The reaction O-TaCl4* + AlHMe2 → O-TaHCl3* + AlMe2Cl (ligand swap with a co-reactant; following O-H* + TaCl5 → O-TaCl4* + HCl; the grafted Ta is bonded to one O and one OH of the surface) on hydroxylated α-cristobalite SiO<sub>2</sub>(101) with 4.9 single silanols per nm² (periodic surface cell, 1.63 nm²) was studied in RPBE//r2SCAN+rVV10 (remark: not checked against measurements; that state lies past the path's highest saddle), where its adsorption energy before reaction (negative if bound) equals -0.75 eV.

The reaction N-H* + Sb(NMe2)3 → N-Sb(NMe2)2* + HNMe2 (first ligand exchange) on β-Si<sub>3</sub>N<sub>4</sub>(0001) bearing 6.0 NH<sub>2</sub> groups and 6.0 NH groups per nm² (periodic surface cell, 1.50 nm²) was studied in rev-vdW-DF2//r2SCAN+rVV10 (remark: not checked against measurements), where its adsorption energy before reaction (negative if bound) equals -0.53 eV, its reaction energy (from the separated reactants to the separated products) equals -0.42 eV, its reaction energy (from the separated reactants to the separated products, at the best site found) equals -0.48 eV and its reaction energy (from the separated reactants to the adsorbed products, before desorption) equals -0.05 eV.

Within rev-vdW-DF2//r2SCAN+rVV10, the reaction Si-H* + Sn(iPr)(NMe2)3 → Si-Sn(iPr)(NMe2)2* + HNMe2 (ligand exchange on a hydrogen-ended surface) on Si(100)-(2×1), with one H on each dimer atom (1.18 nm² cell) (remark: not checked against measurements) is found to have an adsorption energy before reaction (negative if bound) of -0.69 eV, a reaction energy (from the separated reactants to the separated products) of -0.91 eV, a reaction energy (from the separated reactants to the separated products, at the best site found) of -1.15 eV and a reaction energy (from the separated reactants to the adsorbed products, before desorption) of -0.64 eV.

Within ωB97M-V//r2SCAN+rVV10 with a CCSD(T) cluster correction, the reaction SiH4(g) + Cl* → SiH3* + HCl(g) (exchange with a surface group; the two bonds swap partners) at a surface Sn atom next to Ge on Cl/Ge(001)-(2×1) (periodic surface cell, 2.56 nm²) (remark: not checked against measurements) is found to have an adsorption energy before reaction (negative if bound) of -0.23 eV, a reaction energy (from the separated reactants to the separated products) of 0.12 eV, a reaction energy (from the separated reactants to the adsorbed products, before desorption) of 0.00 eV and a desorption energy of the gaseous product of 0.12 eV.

The ligand transfer F* + Zn(CH3)2 → CH3* + ZnF(CH3), which hands CH3 to a top Sc atom (originally bonded to 5 F) on 5-coordinated surface site of ScF<sub>3</sub> (100) (1.62 nm^2 surface supercell) was studied in HSE06-D3(BJ)//r2SCAN+rVV10 (remark: not checked against measurements), where its adsorption energy before reaction (negative if bound) equals -1.09 eV and its reaction energy (from the separated reactants to the separated products, in the surface's lowest form found) equals 1.85 eV.

The etch step (*Ge)2(*GeI)GeI + I2(g) → (*Ge)(*GeI)GeI2 + *GeI (I2 breaking the Ge-Ge back bond) on I-terminated Ge(100)-(2×1) (one I per dimer atom) (supercell cross-section 1.28 nm²) was studied in r2SCAN+rVV10 (remark: not checked against measurements), where its adsorption energy before reaction (negative if bound) equals -0.34 eV and its reaction energy (from the separated reactants to the product) equals 1.47 eV.

The etch step *Ga + *PH2 + HCl(g) → *Ga-Cl + PH3(g) (HCl turning PH2 into PH3; once the site has reacted with 2 HCl) on adsorbate-free GaP(110) (1.25 nm^2 surface supercell) was studied in RPBE//r2SCAN+rVV10 (remark: not checked against measurements), where its adsorption energy before reaction (negative if bound) equals 0.14 eV, its reaction energy (from the separated reactants to the separated products) equals 0.19 eV, its reaction energy (from the separated reactants to the separated products, at the best site found) equals -0.85 eV and its reaction energy (from the separated reactants to the adsorbed products, before desorption) equals 0.15 eV.

Within RPBE//r2SCAN+rVV10, the reaction SiH(NMe2)3 → SiH(NMe2)2* + NMe2* (dissociative adsorption) on bare α-Al2O3(0001) (slab area 1.37 nm² per cell) (remark: not checked against measurements) is found to have an adsorption energy before reaction (negative if bound) of -0.27 eV and a reaction energy (from the separated reactants to the product, at the best site found) of -0.91 eV.

Within rev-vdW-DF2//r2SCAN+rVV10, the reaction AsH3(g) → AsH2* + H* (dissociative adsorption; AsH2 goes to the Ga atom and H to the As atom) at two bonded surface atoms (bare Ga and bare As) on adsorbate-free In<sub>0.5</sub>Ga<sub>0.5</sub>As(110) (periodic surface cell, 1.46 nm²) (remark: not checked against measurements; one random arrangement of the alloy) is found to have an adsorption energy before reaction (negative if bound) of -0.47 eV, a reaction energy (from the separated reactants to the product) of -0.15 eV and a reaction energy (from the separated reactants to the product, at the best site found) of -0.57 eV.

Within r2SCAN+rVV10, the etch step (*Si)2SiF2 + F2(g) → (*Si)SiF3 + *SiF (F2 breaking the Si-Si back bond; once the site has reacted with 1 F2) on Si<sub>0.5</sub>Ge<sub>0.5</sub>(100)-(2×1):F (one F per dimer atom) (scission of the 2.34 Å bond at the Si center initially coordinated by F (1.59 Å), F (1.59 Å), Si (2.33 Å) and Si (2.34 Å), 1.22 nm² cell) (remark: not checked against measurements; one random arrangement of the alloy) is found to have an adsorption energy before reaction (negative if bound) of -0.23 eV, a reaction energy (from the separated reactants to the product) of -7.71 eV and a reaction energy (from the separated reactants to the product, at the best site found) of -7.85 eV.

Within rev-vdW-DF2//r2SCAN+rVV10, the etch step Br2(g) → Br (on 1 Hf and 1 O) + Br (on 2 Hf), with the surface's Hf-O formed, and Hf-O parted (Br2 breaking its Br-Br bond) on bare monoclinic HfO2(001) (1.06 nm² cell) (remark: not checked against measurements; the surface is metastable, as it has a lower form) is found to have an adsorption energy before reaction (negative if bound) of -1.35 eV and a reaction energy (from the separated reactants to the product) of -1.15 eV.

Within RPBE//r2SCAN+rVV10, the reaction Ga(CH3)3(g) + H* → Ga(CH3)2* + CH4(g) (exchange with a surface group; the molecule's C atom bonds to the surface group's H atom, and the rest of the molecule stays on the surface) at a surface N adatom on H-covered InN(0001)-2×2 with N adatoms (1.30 nm² cell) (remark: not checked against measurements) is found to have an adsorption energy before reaction (negative if bound) of 0.44 eV, a reaction energy (from the separated reactants to the separated products) of -0.55 eV, a reaction energy (from the separated reactants to the adsorbed products, before desorption) of -0.42 eV and a desorption energy of the gaseous product of -0.14 eV.

Within rev-vdW-DF2//r2SCAN+rVV10, the reaction O-H* + Ti(NMe2)4 → O-Ti(NMe2)3* + HNMe2 (first ligand exchange) on hydroxylated monoclinic ZrO2(-111), with 2.3 terminal OH, 2.3 bridging OH and 2.3 H2O per nm² (1.33 nm² cell) (remark: not checked against measurements) is found to have an adsorption energy before reaction (negative if bound) of -0.82 eV, a reaction energy (from the separated reactants to the separated products) of -1.07 eV, a reaction energy (from the separated reactants to the separated products, at the best site found) of -1.76 eV, a reaction energy (from the separated reactants to the adsorbed products, before desorption) of -1.07 eV and a desorption energy of the gaseous product of 0.00 eV.

The reaction H(g) + CH3* → CH4(g) (abstraction by a radical) at a surface C atom on (110) surface of diamond covered with hydrogen except at the reaction site (co-adsorbed H on an adjacent C, slab supercell with 1.07 nm² surface area per side) was studied in r2SCAN+rVV10 (remark: not checked against measurements), where its adsorption energy before reaction (negative if bound) equals -0.03 eV, its reaction energy (from the separated reactants to the separated products) equals -1.98 eV, its reaction energy (from the separated reactants to the adsorbed products, before desorption) equals -2.13 eV and its desorption energy of the gaseous product equals 0.15 eV.

Within ωB97M-V//r2SCAN+rVV10, the reaction ZnEt2 → ZnEt* + Et* (dissociative adsorption) on bare InAs(110) (1.57 nm² cell) (remark: not checked against measurements) is found to have an adsorption energy before reaction (negative if bound) of -1.02 eV, a reaction energy (from the separated reactants to the product) of -1.27 eV and a reaction energy (from the separated reactants to the product, at the best site found) of -1.40 eV.

The reaction H2(g) + Cl* → H* + HCl(g) (exchange with a surface group; the molecule's H atom bonds to the surface group's Cl atom, and the rest of the molecule stays on the surface) at a surface In atom on otherwise clean InP(001) with the (2×4) mixed-dimer reconstruction (co-adsorbed H on an adjacent P, slab supercell with 2.77 nm² surface area per side) was studied in ωB97M-V//r2SCAN+rVV10 (remark: not checked against measurements), where its adsorption energy before reaction (negative if bound) equals -0.09 eV, its reaction energy (from the separated reactants to the separated products) equals 1.15 eV, its reaction energy (from the separated reactants to the adsorbed products, before desorption) equals 0.95 eV and its desorption energy of the gaseous product equals 0.21 eV.

Within HSE06-D3(BJ)//r2SCAN+rVV10 with a ωB97M-V cluster correction, the etch step (*C)3Si• + C2F6(g) → (*C)3SiF + CF3(CF2)(g) (the dangling bond taking F from C2F6) on H-covered 4H-SiC(0001) with one adatom bound to each topmost Si (supercell cross-section 0.98 nm²) (remark: not checked against measurements; on the hexagonally stacked one of this polytype's two terraces) is found to have an adsorption energy before reaction (negative if bound) of -0.17 eV, a reaction energy (from the separated reactants to the separated products) of -1.39 eV, a reaction energy (from the separated reactants to the adsorbed products, before desorption) of -1.60 eV and a desorption energy of the gaseous product of 0.21 eV.

Within r2SCAN+rVV10, the etch step *Ga + *NH2 + HF(g) → *Ga-F + NH3(g) (HF turning NH2 into NH3; once the site has reacted with 1 HF) on GaN(10-10), with one NH2 on each top Ga and one H on each top N (0.99 nm² cell) (remark: not checked against measurements) is found to have an adsorption energy before reaction (negative if bound) of -0.70 eV, a reaction energy (from the separated reactants to the separated products) of -0.58 eV, a reaction energy (from the separated reactants to the separated products, at the best site found) of -0.95 eV and a reaction energy (from the separated reactants to the adsorbed products, before desorption) of -0.93 eV.

Within r2SCAN+rVV10, the etch step *Sn + *OH + HF(g) → *Sn-F + H2O(g) (HF turning OH into H2O) on hydroxylated rutile SnO2(110), with 4.7 terminal OH and 4.7 bridging OH per nm² (supercell cross-section 1.29 nm²) (remark: not checked against measurements; sensitive to the slab's thickness) is found to have an adsorption energy before reaction (negative if bound) of -0.76 eV, a reaction energy (from the separated reactants to the separated products) of -0.22 eV and a reaction energy (from the separated reactants to the separated products, at the best site found) of -0.22 eV.

The reaction O-SiCl3* + H2O → O-SiCl2(OH)* + HCl (co-reactant's ligand exchange; following O-H* + SiCl4 → O-SiCl3* + HCl; the grafted Si is bonded to one O of the surface) on amorphous InGaZnO<sub>4</sub> with 6.9 OH/nm² (periodic surface cell, 1.16 nm²) was studied in HSE06-D3(BJ)//r2SCAN+rVV10 (remark: not checked against measurements; one patch of a glass that a learned potential made), where its adsorption energy before reaction (negative if bound) equals -0.78 eV, its reaction energy (from the separated reactants to the separated products) equals -0.14 eV, its reaction energy (from the separated reactants to the separated products, at the best site found) equals -0.42 eV, its reaction energy (from the separated reactants to the adsorbed products, before desorption) equals -0.46 eV and its desorption energy of the gaseous product equals 0.32 eV.

Within RPBE//r2SCAN+rVV10, the reaction PH2C(CH3)3(g) → PHC(CH3)3* + H* (dissociative adsorption; PHC(CH3)3 goes to the Ga atom and H to the As atom) at the two atoms of one dimer (bare Ga and bare As) on clean GaAs(001) with α-type c(4×4) reconstruction (central dimer of the block, 1.28 nm² surface cell) (remark: not checked against measurements) is found to have an adsorption energy before reaction (negative if bound) of -0.32 eV and a reaction energy (from the separated reactants to the product) of 0.28 eV.